Formula & Symmetry & Theory & Mean imaginary dielectric constant ε₂ due to interband transitions at wavelengths of 800 to 2500 nm \\
\hline
LuAg2 & I4/mmm & DFT-r2SCAN & 14 \\
Al$_{4}$InZn$_{3}$La$_{2}$ & #115 & DFT-r2SCAN & 37 \\
InAuPdNi & #47 & DFT-r2SCAN & 53 \\
RuCoCaP$_{2}$ & #119 & DFT-r2SCAN & 20 \\
GaNi$_{2}$Ti$_{2}$ & #71 & DFT-r2SCAN & 38 \\
Pd$_{6}$RuNb$_{2}$ & #12 & DFT-r2SCAN & 53 \\
AlRh$_{2}$Si & #63 & DFT-r2SCAN & 21 \\
Sn$_{2}$CuPd$_{6}$ & #136 & DFT-r2SCAN & 39 \\